Formula	Symmetry	System	Method	Remark	Energy of formation [eV per atom]
Pr3CBr5	P-1	-	r2SCAN+rVV10	-	-1.81
NiCrSe4	P2/m	-	r2SCAN+rVV10	-	-0.48
rhombohedral tantalum tungsten oxide Ta2W2O11	R-3m	-	r2SCAN+rVV10	-	-2.65
Lu2Ru0.5Ti1.5O7	Fd-3m	random mixed crystal	r²SCAN	The cell didn't keep the structure that is given, since the atoms of one kind of site moved 0.12 Å together, so its values are those of a distorted form	-3.30
monoclinic bismuth iron oxide Bi3FeO7	P21	-	r2SCAN+U	-	-1.30
hexagonal LaCo4Zn intermetallic	P-6m2	-	r²SCAN	-	0.01
CaRu0.25Sn0.75O3	Pnma	random mixed crystal	r²SCAN	-	-2.38
Gd0.125Ca0.875TiO3	Pnma	random alloy	r2SCAN+U	-	-3.47